First-principles data

hexagonal hafnium diboride by DFT-PBEsol → ρ 11.38 g/cm3, mean NN distance 2.035 Å, a-axis lattice constant 3.127 Å, c lattice constant 3.448 Å, average distance from the Hf site to its 12 nearest neighbors 2.496 Å; vs experimental value: density 11.2 g/cm³ (AlB2 type, X-ray density), a = 3.141 Å (hexagonal)
ordered Sc₀.₅Ga₀.₅N (space group P4/mmm) by DFT-PBEsol → ρ 5.659 g/cm3, mean NN distance 2.182 Å
NaSbP₂ (space group Fd-3m) by DFT-PBE → ρ 1.829 g/cm3, mean NN distance 3.046 Å, a-axis lattice constant 11.45 Å, average distance from the Na site to its 20 nearest neighbors 4.831 Å
TiMo (space group R-3m) by DFT (r2SCAN) → ρ 7.372 g/cm3, mean NN distance 2.683 Å, a-axis lattice constant 3.033 Å, c lattice constant 12.20 Å, minimum nearest-neighbour distance for Mo 2.683 Å